r2SCAN + SOC predicts that LiRuCl2F4 (No. 113) has a magnetocrystalline anisotropy coefficient of -0.20 MJ/m³ and a magnetic anisotropy energy (MAE) of -0.15 meV per magnetic atom. r2SCAN + SOC predicts that RbCr(C2O4)2·2H2O (No. 12) has a magnetocrystalline anisotropy coefficient of 0.051 MJ/m³ and a magnetic anisotropy energy (MAE) of 0.077 meV per magnetic atom. r2SCAN + SOC predicts that Hf2Mn5B4 (No. 69) has a magnetocrystalline anisotropy coefficient of 0.35 MJ/m³ and a magnetic anisotropy energy (MAE) of 0.068 meV per magnetic atom. r2SCAN + SOC gives Ti2RhPd9 (No. 123) a magnetocrystalline anisotropy coefficient of 2.00 MJ/m³ and a magnetic anisotropy energy (MAE) of 2.2 meV per magnetic atom. r2SCAN + SOC predicts that MnIr7 (No. 225) has a magnetocrystalline anisotropy coefficient of -0.74 MJ/m³ and a magnetic anisotropy energy (MAE) of -0.52 meV per magnetic atom. r2SCAN + SOC gives TaCoAs (Pnma) a magnetocrystalline anisotropy coefficient of 0.94 MJ/m³, a magnetic anisotropy energy (MAE) of 0.24 meV per magnetic atom, an anisotropy field Ba of 11 T, a κ (magnetic hardness) of 4.87 and an upper bound on (BH)_max of 10 kJ/m³. r2SCAN + SOC predicts that SrMn(CO3)2 (No. 148) has a magnetocrystalline anisotropy coefficient of 0.0073 MJ/m³ and a magnetic anisotropy energy (MAE) of 0.0055 meV per magnetic atom. r2SCAN + SOC gives Ni2Pt6Al (C2/m) a magnetocrystalline anisotropy coefficient of 0.80 MJ/m³, a magnetic anisotropy energy (MAE) of 0.32 meV per magnetic atom, an anisotropy field Ba of 8.3 T, a κ (magnetic hardness) of 4.14 and an upper bound on (BH)_max of 12 kJ/m³. r2SCAN + SOC predicts that Y2MnIr3 (No. 194) has a magnetocrystalline anisotropy coefficient of 0.65 MJ/m³ and a magnetic anisotropy energy (MAE) of 0.44 meV per magnetic atom. r2SCAN + SOC gives V2MoZn (Cmmm) a magnetocrystalline anisotropy coefficient of 0.029 MJ/m³ and a magnetic anisotropy energy (MAE) of 0.0052 meV per magnetic atom. r2SCAN + SOC predicts that Sr3Ca5Mn8O24 (No. 123) has a magnetocrystalline anisotropy coefficient of -0.013 MJ/m³ and a magnetic anisotropy energy (MAE) of -0.0044 meV per magnetic atom. r2SCAN + SOC gives ZrCoAs (No. 62) a magnetocrystalline anisotropy coefficient of 0.047 MJ/m³ and a magnetic anisotropy energy (MAE) of 0.013 meV per magnetic atom. r2SCAN + SOC gives Ti2V2Co (No. 139) a magnetocrystalline anisotropy coefficient of -0.037 MJ/m³ and a magnetic anisotropy energy (MAE) of -0.016 meV per magnetic atom. r2SCAN + SOC gives Cs3Mo2Cl9 (No. 194) a magnetocrystalline anisotropy coefficient of 0.015 MJ/m³ and a magnetic anisotropy energy (MAE) of 0.019 meV per magnetic atom. r2SCAN + SOC gives Ti2V2O7 (No. 12) a magnetocrystalline anisotropy coefficient of 0.12 MJ/m³ and a magnetic anisotropy energy (MAE) of 0.049 meV per magnetic atom. r2SCAN + SOC gives CrPd4Au (Pmmm) a magnetocrystalline anisotropy coefficient of 0.31 MJ/m³ and a magnetic anisotropy energy (MAE) of 0.18 meV per magnetic atom.